DFT results

Mg4Cu3Ga (P4/mmm)
functional: DFT (PBEsol)
formation energy: -0.1 eV/atom